Computed values

crystal  case  method  remark  equilibrium charge state for E_F = E_VBM of a-InGaZn4O7 [e]  defect charge state with the Fermi level at the conduction band edge of amorphous InGaZn4O7 [e]
Ag interstitial near the amorphous Al2O3/amorphous InGaZn4O7 interface  0.1 Å into the amorphous InGaZn4O7 from interface 1, bonded to 4 O at charge +3, bonded to 4 O + 1 Zn at charge +1  DFT-HSE06  one site in one model; shallow levels aren't counted; includes a wider rearrangement of the stack; the defect moves or rebonds away from this site; its depth differs with its charge  3  1